formula & symmetry & case & functional & remark & result \\
\hline
(101)-oriented α-cristobalite SiO2 with a single-silanol surface concentration of 4.9 × 10¹⁴ cm⁻² & - & surface O atom (bonded to H and Si, and to Hf of the adsorbate; level with the adsorbate-free surface's top heavy atom) beside the adsorbed product of the step O-HfI3* + H2S → O-HfI2(SH)* + HI (earlier: HfI4 binds at O-H and loses I as HI), 0.61 nm⁻² coverage & HSE06 ΔSCF on r2SCAN+rVV10 geometries & its lab check passed, but had no case like this; the product may have lower forms & O 1s binding energy (referenced to the vacuum level of the adsorbate-free surface, calibrated to one measured line) 539.45 eV; O 1s core-level shift with respect to the substrate line 1.50 eV \\
InGaZnO4 in a low-density amorphous state at 5.53 g/cm³ & - & Ga atom (bonded to 4 O at 1.83 to 1.96 Å), no defects, quench #8 & HSE06 on r2SCAN geometries & such values missed their lab check; a learned potential made the glass & gallium-71 quadrupolar coupling C_Q 23.3 MHz \\
Al(CH3)I(a) → AlI(a) + CH3(a) on the molybdenum (111) surface & - & - & r2SCAN+rVV10//rev-vdW-DF2 & the same calculation in rev-vdW-DF2 missed its lab check & transition-state energy relative to the adsorbed reactant 0.45 eV \\
a-HfO2 & - & - & HSE06 on r2SCAN+rVV10 cells & a learned potential made the glass & computed tail-to-tail band gap 5.57 eV \\
gaseous (N,N'-diisopropylacetamidinato)copper dimer ([Cu(iPr-amd)]2) & - & C atom (bonded to 2 N and C; one of 2 alike), in the isolated-molecule limit & r2SCAN on r2SCAN+rVV10 geometries & - & atoms-in-molecules (AIM) charge on C in the ground state 1.22 e; atoms-in-molecules (AIM) charge on C with the core vacancy present and its charge counted -0.17 e \\
CHC* → CH* + C* on Ru(0001) & - & - & rev-vdW-DF2 & not checked against measurements & reaction energy with each species adsorbed separately -0.30 eV \\
α-Al2O3 & R-3c & Ge on Al's site next to interstitial H, in its lowest form at each charge & DD-r2SCAN & the supercell may bias an open shell's anisotropy; not checked against measurements & dE_f/dε_∥ ((001) biaxial strain, tension positive, charge state -1, EF = E_VBM) -482 meV/%; formation energy strain slope, uniaxial tension ∥ [100], q = -1, EF − E_VBM = 0 -170 meV/% \\